1. titanium niobium oxide glass (Nb/(Ti+Nb) = 0.39): r2SCAN+rVV10 (remark: a learned potential made the glass; this method failed its lab check; its conductivities tend to be low) thermal conductivity at 600 K from Allen-Feldman theory 1.18 W m⁻¹ K⁻¹
2. As–Te–Se glass (13 at.% As, 31 at.% Te and 56 at.% Se): r2SCAN+rVV10 (remark: a learned potential made the glass; this method failed its lab check; its conductivities tend to be low) thermal conductivity at 100 K from Allen-Feldman theory 0.127 W m⁻¹ K⁻¹, thermal conductivity at 150 K from Allen-Feldman theory 0.132 W m⁻¹ K⁻¹, thermal conductivity at 200 K from Allen-Feldman theory 0.134 W m⁻¹ K⁻¹, thermal conductivity at 250 K from Allen-Feldman theory 0.135 W m⁻¹ K⁻¹, thermal conductivity at 400 K from Allen-Feldman theory 0.136 W m⁻¹ K⁻¹, thermal conductivity at 500 K from Allen-Feldman theory 0.136 W m⁻¹ K⁻¹
3. HfYZrON glass (26.4 at.% Hf, 7.5 at.% Y, 5.5 at.% Zr, 32.2 at.% O and 28.5 at.% N): r2SCAN+rVV10 (remark: a learned potential made the glass; this method failed its lab check; its conductivities tend to be low) thermal conductivity at 600 K from Allen-Feldman theory 0.943 W m⁻¹ K⁻¹
4. amorphous Si52Al28B20 oxide: r2SCAN+rVV10 (remark: a learned potential made the glass; this method failed its lab check; its conductivities tend to be low) thermal conductivity at 100 K from Allen-Feldman theory 0.424 W m⁻¹ K⁻¹, thermal conductivity at 150 K from Allen-Feldman theory 0.593 W m⁻¹ K⁻¹, thermal conductivity at 200 K from Allen-Feldman theory 0.715 W m⁻¹ K⁻¹, thermal conductivity at 250 K from Allen-Feldman theory 0.804 W m⁻¹ K⁻¹, thermal conductivity at 400 K from Allen-Feldman theory 0.964 W m⁻¹ K⁻¹, thermal conductivity at 500 K from Allen-Feldman theory 1.02 W m⁻¹ K⁻¹
5. amorphous Sb23Ge14Se63: r2SCAN+rVV10 (remark: a learned potential made the glass; this method failed its lab check; its conductivities tend to be low) thermal conductivity at 600 K from Allen-Feldman theory 0.148 W m⁻¹ K⁻¹
6. Ge–Sb–S glass (38 at.% Ge, 19 at.% Sb and 43 at.% S): r2SCAN+rVV10 (remark: a learned potential made the glass; this method failed its lab check; its conductivities tend to be low) thermal conductivity at 600 K from Allen-Feldman theory 0.212 W m⁻¹ K⁻¹
7. hafnium silicon zirconium magnesium oxide glass (Si/(Hf+Si+Zr+Mg) = 0.31, Zr/(Hf+Si+Zr+Mg) = 0.13, Mg/(Hf+Si+Zr+Mg) = 0.09): r2SCAN+rVV10 (remark: a learned potential made the glass; this method failed its lab check; its conductivities tend to be low) thermal conductivity at 100 K from Allen-Feldman theory 0.365 W m⁻¹ K⁻¹, thermal conductivity at 150 K from Allen-Feldman theory 0.511 W m⁻¹ K⁻¹, thermal conductivity at 200 K from Allen-Feldman theory 0.619 W m⁻¹ K⁻¹, thermal conductivity at 250 K from Allen-Feldman theory 0.699 W m⁻¹ K⁻¹, thermal conductivity at 400 K from Allen-Feldman theory 0.832 W m⁻¹ K⁻¹, thermal conductivity at 500 K from Allen-Feldman theory 0.875 W m⁻¹ K⁻¹
8. lanthanum titanium zirconium tantalum oxide glass (Ti/(La+Ti+Zr+Ta) = 0.25, Zr/(La+Ti+Zr+Ta) = 0.1, Ta/(La+Ti+Zr+Ta) = 0.05): r2SCAN+rVV10 (remark: a learned potential made the glass; this method failed its lab check; its conductivities tend to be low) thermal conductivity at 100 K from Allen-Feldman theory 0.399 W m⁻¹ K⁻¹, thermal conductivity at 150 K from Allen-Feldman theory 0.537 W m⁻¹ K⁻¹, thermal conductivity at 200 K from Allen-Feldman theory 0.635 W m⁻¹ K⁻¹, thermal conductivity at 250 K from Allen-Feldman theory 0.703 W m⁻¹ K⁻¹, thermal conductivity at 400 K from Allen-Feldman theory 0.809 W m⁻¹ K⁻¹, thermal conductivity at 500 K from Allen-Feldman theory 0.841 W m⁻¹ K⁻¹
9. amorphous Ba34Ti7Te59 oxide: r2SCAN+rVV10 (remark: a learned potential made the glass; this method failed its lab check; its conductivities tend to be low) thermal conductivity at 600 K from Allen-Feldman theory 0.439 W m⁻¹ K⁻¹
10. zirconium hafnium titanium tantalum oxide glass (Hf/(Zr+Hf+Ti+Ta) = 0.25, Ti/(Zr+Hf+Ti+Ta) = 0.25, Ta/(Zr+Hf+Ti+Ta) = 0.08): r2SCAN+rVV10 (remark: a learned potential made the glass; this method failed its lab check; its conductivities tend to be low) thermal conductivity at 100 K from Allen-Feldman theory 0.415 W m⁻¹ K⁻¹, thermal conductivity at 150 K from Allen-Feldman theory 0.595 W m⁻¹ K⁻¹, thermal conductivity at 200 K from Allen-Feldman theory 0.730 W m⁻¹ K⁻¹, thermal conductivity at 250 K from Allen-Feldman theory 0.828 W m⁻¹ K⁻¹, thermal conductivity at 400 K from Allen-Feldman theory 0.987 W m⁻¹ K⁻¹, thermal conductivity at 500 K from Allen-Feldman theory 1.04 W m⁻¹ K⁻¹
11. Ge–Sb–Te glass (15 at.% Ge, 47 at.% Sb and 38 at.% Te): r2SCAN+rVV10 (remark: a learned potential made the glass; this method failed its lab check; its conductivities tend to be low) thermal conductivity at 100 K from Allen-Feldman theory 0.152 W m⁻¹ K⁻¹, thermal conductivity at 150 K from Allen-Feldman theory 0.158 W m⁻¹ K⁻¹, thermal conductivity at 200 K from Allen-Feldman theory 0.160 W m⁻¹ K⁻¹, thermal conductivity at 250 K from Allen-Feldman theory 0.161 W m⁻¹ K⁻¹, thermal conductivity at 400 K from Allen-Feldman theory 0.162 W m⁻¹ K⁻¹, thermal conductivity at 500 K from Allen-Feldman theory 0.163 W m⁻¹ K⁻¹
12. amorphous Si58Al42 oxynitride with 28% N: r2SCAN+rVV10 (remark: a learned potential made the glass; this method failed its lab check; its conductivities tend to be low) thermal conductivity at 100 K from Allen-Feldman theory 0.479 W m⁻¹ K⁻¹, thermal conductivity at 150 K from Allen-Feldman theory 0.740 W m⁻¹ K⁻¹, thermal conductivity at 200 K from Allen-Feldman theory 0.936 W m⁻¹ K⁻¹, thermal conductivity at 250 K from Allen-Feldman theory 1.08 W m⁻¹ K⁻¹, thermal conductivity at 400 K from Allen-Feldman theory 1.34 W m⁻¹ K⁻¹, thermal conductivity at 500 K from Allen-Feldman theory 1.43 W m⁻¹ K⁻¹